scalar-relativistic Hartree-Fock run on single gas-phase pair of neutral Sr and Pt atoms, lowest-energy electronic solution found, vs. two non-interacting atoms (remark: not checked against measurements; lacks spin-orbit coupling, which matters here) finished: energy relative to the separated atoms at R = 1.8 Å = 5.708 eV, energy relative to the separated atoms at R = 2 Å = 1.877 eV, energy relative to the separated atoms at R = 2.2 Å = 0.300 eV
scalar-relativistic MP2 run on an isolated pair of neutral Ne and Rb atoms, lowest electronic state found, relative to the separate atoms (remark: not checked against measurements) finished: energy relative to the separated atoms at R = 0.2 Å = 7142.7 eV, energy relative to the separated atoms at R = 0.25 Å = 4512.3 eV, energy relative to the separated atoms at R = 0.3 Å = 2963.7 eV, energy relative to the separated atoms at R = 0.35 Å = 2019.1 eV, energy relative to the separated atoms at R = 0.4 Å = 1425.7 eV, energy relative to the separated atoms at R = 0.45 Å = 1041.5 eV
scalar-relativistic ωB97M-V run on an isolated pair of neutral B and Fe atoms, lowest electronic state found, relative to the separate atoms (remark: not checked against measurements) finished: energy relative to the separated atoms at R = 0.1 Å = 9350.8 eV, energy relative to the separated atoms at R = 0.125 Å = 6534.9 eV, energy relative to the separated atoms at R = 0.15 Å = 4781.1 eV, energy relative to the separated atoms at R = 0.2 Å = 2758.6 eV, energy relative to the separated atoms at R = 0.25 Å = 1699.7 eV, energy relative to the separated atoms at R = 0.3 Å = 1107.0 eV
scalar-relativistic PBE0 run on single gas-phase pair of neutral Ar and Re atoms, lowest-energy electronic solution found, vs. two non-interacting atoms (remark: not checked against measurements) finished: energy relative to the separated atoms at R = 0.3 Å = 7808.4 eV, energy relative to the separated atoms at R = 0.35 Å = 5223.2 eV, energy relative to the separated atoms at R = 0.4 Å = 3605.8 eV, energy relative to the separated atoms at R = 0.45 Å = 2535.6 eV, energy relative to the separated atoms at R = 0.5 Å = 1821.9 eV, energy relative to the separated atoms at R = 0.6 Å = 1008.7 eV
scalar-relativistic r2SCAN run on single gas-phase pair of neutral He and Lu atoms, lowest-energy electronic solution found, vs. two non-interacting atoms (remark: not checked against measurements) finished: energy relative to the separated atoms at R = 0.35 Å = 649.1 eV, energy relative to the separated atoms at R = 0.4 Å = 458.0 eV, energy relative to the separated atoms at R = 0.45 Å = 330.4 eV, energy relative to the separated atoms at R = 0.5 Å = 242.4 eV, energy relative to the separated atoms at R = 0.6 Å = 136.6 eV, energy relative to the separated atoms at R = 0.7 Å = 81.94 eV
scalar-relativistic MP2 run on single gas-phase pair of neutral Si and Ir atoms, lowest-energy electronic solution found, vs. two non-interacting atoms (remark: not checked against measurements) finished: energy relative to the separated atoms at R = 0.5 Å = 1536.6 eV, energy relative to the separated atoms at R = 0.6 Å = 846.6 eV, energy relative to the separated atoms at R = 0.7 Å = 499.8 eV, energy relative to the separated atoms at R = 0.8 Å = 306.4 eV
scalar-relativistic LDA run on single gas-phase pair of neutral Ba and Bi atoms, lowest-energy electronic solution found, vs. two non-interacting atoms (remark: not checked against measurements) finished: energy relative to the separated atoms at R = 0.4 Å = 9610.3 eV, energy relative to the separated atoms at R = 0.45 Å = 6776.2 eV, energy relative to the separated atoms at R = 0.5 Å = 4931.5 eV, energy relative to the separated atoms at R = 0.6 Å = 2727.3 eV, energy relative to the separated atoms at R = 0.7 Å = 1588.4 eV, energy relative to the separated atoms at R = 0.8 Å = 977.5 eV
scalar-relativistic ωB97M-V run on an isolated pair of neutral Co and Lu atoms, lowest electronic state found, relative to the separate atoms (remark: not checked against measurements) finished: energy relative to the separated atoms at R = 1.3 Å = 23.89 eV, energy relative to the separated atoms at R = 1.4 Å = 13.21 eV, energy relative to the separated atoms at R = 1.5 Å = 6.961 eV, energy relative to the separated atoms at R = 1.6 Å = 3.408 eV, energy relative to the separated atoms at R = 1.8 Å = 0.478 eV, energy relative to the separated atoms at R = 2 Å = -0.571 eV
scalar-relativistic MP2 run on single gas-phase pair of neutral O and Ni atoms, lowest-energy electronic solution found, vs. two non-interacting atoms (remark: not checked against measurements) finished: energy relative to the separated atoms at R = 0.4 Å = 883.3 eV, energy relative to the separated atoms at R = 0.45 Å = 610.2 eV, energy relative to the separated atoms at R = 0.5 Å = 427.4 eV, energy relative to the separated atoms at R = 0.6 Å = 220.8 eV, energy relative to the separated atoms at R = 0.7 Å = 121.4 eV, energy relative to the separated atoms at R = 0.8 Å = 69.26 eV
scalar-relativistic MP2 run on an isolated pair of neutral Rb and Hg atoms, lowest electronic state found, relative to the separate atoms (remark: not checked against measurements) finished: energy relative to the separated atoms at R = 0.5 Å = 3484.2 eV, energy relative to the separated atoms at R = 0.6 Å = 1882.7 eV, energy relative to the separated atoms at R = 0.7 Å = 1103.0 eV, energy relative to the separated atoms at R = 0.8 Å = 671.4 eV, energy relative to the separated atoms at R = 0.9 Å = 414.4 eV, energy relative to the separated atoms at R = 1 Å = 260.6 eV
scalar-relativistic r2SCAN run on single gas-phase pair of neutral In and Xe atoms, lowest-energy electronic solution found, vs. two non-interacting atoms (remark: not checked against measurements) finished: energy relative to the separated atoms at R = 0.35 Å = 9599.5 eV, energy relative to the separated atoms at R = 0.4 Å = 6714.8 eV, energy relative to the separated atoms at R = 0.45 Å = 4865.7 eV, energy relative to the separated atoms at R = 0.5 Å = 3602.8 eV, energy relative to the separated atoms at R = 0.6 Å = 2034.8 eV, energy relative to the separated atoms at R = 0.7 Å = 1198.0 eV
scalar-relativistic CCSD(T) run on an isolated pair of neutral Si and Ar atoms, lowest electronic state found, relative to the separate atoms (remark: not checked against measurements) finished: energy relative to the separated atoms at R = 0.45 Å = 865.9 eV, energy relative to the separated atoms at R = 0.5 Å = 642.3 eV, energy relative to the separated atoms at R = 0.6 Å = 379.8 eV, energy relative to the separated atoms at R = 0.7 Å = 243.9 eV, energy relative to the separated atoms at R = 0.8 Å = 166.9 eV, energy relative to the separated atoms at R = 0.9 Å = 117.1 eV
scalar-relativistic LDA run on single gas-phase pair of neutral Ba and Hg atoms, lowest-energy electronic solution found, vs. two non-interacting atoms (remark: not checked against measurements) finished: energy relative to the separated atoms at R = 1.5 Å = 45.23 eV, energy relative to the separated atoms at R = 1.6 Å = 31.04 eV, energy relative to the separated atoms at R = 1.8 Å = 14.99 eV, energy relative to the separated atoms at R = 2 Å = 7.469 eV, energy relative to the separated atoms at R = 2.2 Å = 3.834 eV, energy relative to the separated atoms at R = 2.4 Å = 1.864 eV
scalar-relativistic ωB97M-V run on an isolated pair of neutral Li and Ti atoms, lowest electronic state found, relative to the separate atoms (remark: not checked against measurements) finished: energy relative to the separated atoms at R = 0.3 Å = 688.5 eV, energy relative to the separated atoms at R = 0.35 Å = 474.4 eV, energy relative to the separated atoms at R = 0.4 Å = 337.0 eV, energy relative to the separated atoms at R = 0.45 Å = 246.9 eV, energy relative to the separated atoms at R = 0.5 Å = 186.5 eV, energy relative to the separated atoms at R = 0.6 Å = 113.8 eV
scalar-relativistic PBE0 run on an isolated pair of neutral Se and Ir atoms, lowest electronic state found, relative to the separate atoms (remark: not checked against measurements; lacks spin-orbit coupling, which matters here) finished: energy relative to the separated atoms at R = 1.8 Å = -0.629 eV, energy relative to the separated atoms at R = 2 Å = -3.403 eV
scalar-relativistic Hartree-Fock run on single gas-phase pair of neutral Ga and Xe atoms, lowest-energy electronic solution found, vs. two non-interacting atoms (remark: not checked against measurements) finished: energy relative to the separated atoms at R = 0.7 Å = 809.4 eV, energy relative to the separated atoms at R = 0.8 Å = 494.9 eV, energy relative to the separated atoms at R = 0.9 Å = 305.1 eV, energy relative to the separated atoms at R = 1 Å = 193.3 eV, energy relative to the separated atoms at R = 1.1 Å = 127.1 eV, energy relative to the separated atoms at R = 1.2 Å = 86.39 eV
scalar-relativistic CCSD(T) run on single gas-phase pair of neutral H and Ne atoms, lowest-energy electronic solution found, vs. two non-interacting atoms (remark: not checked against measurements) finished: energy relative to the separated atoms at R = 0.05 Å = 2137.5 eV, energy relative to the separated atoms at R = 0.07 Å = 1381.4 eV, energy relative to the separated atoms at R = 0.1 Å = 843.0 eV, energy relative to the separated atoms at R = 0.125 Å = 604.0 eV, energy relative to the separated atoms at R = 0.15 Å = 450.3 eV, energy relative to the separated atoms at R = 0.2 Å = 268.1 eV
scalar-relativistic Hartree-Fock run on single gas-phase pair of neutral Y and In atoms, lowest-energy electronic solution found, vs. two non-interacting atoms (remark: not checked against measurements) finished: energy relative to the separated atoms at R = 1.3 Å = 71.06 eV, energy relative to the separated atoms at R = 1.4 Å = 49.75 eV, energy relative to the separated atoms at R = 1.5 Å = 35.15 eV, energy relative to the separated atoms at R = 1.6 Å = 25.03 eV, energy relative to the separated atoms at R = 1.8 Å = 12.84 eV, energy relative to the separated atoms at R = 2 Å = 6.571 eV
scalar-relativistic CCSD(T) run on single gas-phase pair of neutral Ge and In atoms, lowest-energy electronic solution found, vs. two non-interacting atoms (remark: not checked against measurements) finished: energy relative to the separated atoms at R = 1.4 Å = 28.23 eV, energy relative to the separated atoms at R = 1.5 Å = 18.12 eV, energy relative to the separated atoms at R = 1.6 Å = 11.44 eV, energy relative to the separated atoms at R = 1.8 Å = 4.035 eV, energy relative to the separated atoms at R = 2 Å = 0.715 eV, energy relative to the separated atoms at R = 2.2 Å = -1.089 eV
scalar-relativistic r2SCAN run on single gas-phase pair of neutral B and Cl atoms, lowest-energy electronic solution found, vs. two non-interacting atoms (remark: not checked against measurements) finished: energy relative to the separated atoms at R = 0.7 Å = 101.6 eV, energy relative to the separated atoms at R = 0.8 Å = 64.64 eV, energy relative to the separated atoms at R = 0.9 Å = 38.15 eV, energy relative to the separated atoms at R = 1 Å = 20.71 eV, energy relative to the separated atoms at R = 1.1 Å = 9.736 eV, energy relative to the separated atoms at R = 1.2 Å = 3.009 eV
scalar-relativistic CCSD(T) run on single gas-phase pair of neutral B and Kr atoms, lowest-energy electronic solution found, vs. two non-interacting atoms (remark: not checked against measurements) finished: energy relative to the separated atoms at R = 0.9 Å = 68.99 eV, energy relative to the separated atoms at R = 1 Å = 45.10 eV, energy relative to the separated atoms at R = 1.1 Å = 29.45 eV, energy relative to the separated atoms at R = 1.2 Å = 19.34 eV, energy relative to the separated atoms at R = 1.3 Å = 12.85 eV, energy relative to the separated atoms at R = 1.4 Å = 8.693 eV
scalar-relativistic r2SCAN run on single gas-phase pair of neutral Si and Zr atoms, lowest-energy electronic solution found, vs. two non-interacting atoms (remark: not checked against measurements; r2SCAN's free Zr atom has a configuration that isn't the lowest in CCSD(T)) finished: energy relative to the separated atoms at R = 1.5 Å = 11.21 eV, energy relative to the separated atoms at R = 1.6 Å = 6.410 eV, energy relative to the separated atoms at R = 1.8 Å = 0.682 eV, energy relative to the separated atoms at R = 2 Å = -1.780 eV, energy relative to the separated atoms at R = 2.2 Å = -2.556 eV
scalar-relativistic LDA run on single gas-phase pair of neutral Kr and Ba atoms, lowest-energy electronic solution found, vs. two non-interacting atoms (remark: not checked against measurements) finished: energy relative to the separated atoms at R = 3.75 Å = -0.027 eV, energy relative to the separated atoms at R = 4 Å = -0.042 eV
scalar-relativistic LDA run on single gas-phase pair of neutral Be and Rb atoms, lowest-energy electronic solution found, vs. two non-interacting atoms (remark: not checked against measurements) finished: energy relative to the separated atoms at R = 0.35 Å = 928.6 eV, energy relative to the separated atoms at R = 0.4 Å = 671.4 eV, energy relative to the separated atoms at R = 0.45 Å = 491.7 eV, energy relative to the separated atoms at R = 0.5 Å = 366.9 eV, energy relative to the separated atoms at R = 0.6 Å = 217.4 eV, energy relative to the separated atoms at R = 0.7 Å = 138.9 eV
scalar-relativistic Hartree-Fock run on an isolated pair of neutral Ge and Hg atoms, lowest electronic state found, relative to the separate atoms (remark: not checked against measurements) finished: energy relative to the separated atoms at R = 1.4 Å = 36.30 eV, energy relative to the separated atoms at R = 1.5 Å = 23.72 eV, energy relative to the separated atoms at R = 1.6 Å = 15.57 eV, energy relative to the separated atoms at R = 1.8 Å = 6.724 eV, energy relative to the separated atoms at R = 2 Å = 2.844 eV, energy relative to the separated atoms at R = 2.2 Å = 1.125 eV
scalar-relativistic r2SCAN run on single gas-phase pair of neutral Rh and Pd atoms, lowest-energy electronic solution found, vs. two non-interacting atoms (remark: not checked against measurements) finished: energy relative to the separated atoms at R = 0.8 Å = 559.5 eV, energy relative to the separated atoms at R = 0.9 Å = 330.1 eV, energy relative to the separated atoms at R = 1 Å = 200.9 eV, energy relative to the separated atoms at R = 1.1 Å = 125.4 eV, energy relative to the separated atoms at R = 1.2 Å = 79.34 eV, energy relative to the separated atoms at R = 1.3 Å = 49.28 eV
scalar-relativistic ωB97M-V run on single gas-phase pair of neutral He and S atoms, lowest-energy electronic solution found, vs. two non-interacting atoms (remark: not checked against measurements) finished: energy relative to the separated atoms at R = 1.2 Å = 2.862 eV, energy relative to the separated atoms at R = 1.3 Å = 2.114 eV, energy relative to the separated atoms at R = 1.4 Å = 1.713 eV, energy relative to the separated atoms at R = 1.5 Å = 1.501 eV, energy relative to the separated atoms at R = 1.6 Å = 1.394 eV, energy relative to the separated atoms at R = 1.8 Å = 1.082 eV
scalar-relativistic CCSD(T) run on single gas-phase pair of neutral As and Os atoms, lowest-energy electronic solution found, vs. two non-interacting atoms (remark: not checked against measurements) finished: energy relative to the separated atoms at R = 0.6 Å = 1552.6 eV, energy relative to the separated atoms at R = 0.7 Å = 858.8 eV, energy relative to the separated atoms at R = 0.8 Å = 506.2 eV, energy relative to the separated atoms at R = 0.9 Å = 310.7 eV
scalar-relativistic ωB97M-V run on single gas-phase pair of neutral Cl and Ca atoms, lowest-energy electronic solution found, vs. two non-interacting atoms (remark: not checked against measurements) finished: energy relative to the separated atoms at R = 1 Å = 85.18 eV, energy relative to the separated atoms at R = 1.1 Å = 56.88 eV, energy relative to the separated atoms at R = 1.2 Å = 39.34 eV, energy relative to the separated atoms at R = 1.3 Å = 27.86 eV, energy relative to the separated atoms at R = 1.4 Å = 18.52 eV, energy relative to the separated atoms at R = 1.5 Å = 11.72 eV
scalar-relativistic Hartree-Fock run on an isolated pair of neutral V and Ga atoms, lowest electronic state found, relative to the separate atoms (remark: not checked against measurements) finished: energy relative to the separated atoms at R = 2 Å = 2.101 eV, energy relative to the separated atoms at R = 2.2 Å = 0.938 eV
scalar-relativistic CCSD(T) run on single gas-phase pair of neutral K and Te atoms, lowest-energy electronic solution found, vs. two non-interacting atoms (remark: not checked against measurements) finished: energy relative to the separated atoms at R = 1.2 Å = 85.25 eV, energy relative to the separated atoms at R = 1.3 Å = 58.38 eV, energy relative to the separated atoms at R = 1.4 Å = 40.07 eV, energy relative to the separated atoms at R = 1.5 Å = 27.73 eV, energy relative to the separated atoms at R = 1.6 Å = 19.40 eV, energy relative to the separated atoms at R = 1.8 Å = 9.560 eV
scalar-relativistic Hartree-Fock run on single gas-phase pair of neutral Mg and Cd atoms, lowest-energy electronic solution found, vs. two non-interacting atoms (remark: not checked against measurements) finished: energy relative to the separated atoms at R = 0.2 Å = 10400.2 eV, energy relative to the separated atoms at R = 0.25 Å = 6389.9 eV, energy relative to the separated atoms at R = 0.3 Å = 4214.8 eV, energy relative to the separated atoms at R = 0.35 Å = 2944.9 eV, energy relative to the separated atoms at R = 0.4 Å = 2106.2 eV, energy relative to the separated atoms at R = 0.45 Å = 1517.2 eV